At the PBEsol level, rhombohedral Cd4S2SeTe (R3m, rhombohedral) (under uniaxial strain of +1.5% in the [1-100] direction, other dimensions fixed) shows an energy relative to the unstrained cell of 1.461 meV/atom and a uniaxial stress, positive in tension of 1.127 GPa.
According to PET-OMat-S (machine-learned potential), hexagonal magnesium boron nitride ((11-20)-plane biaxial strain: -0.5%) has an energy relative to the unstrained cell of 0.337 meV/atom and a mean in-plane stress, positive in tension of -0.846 GPa.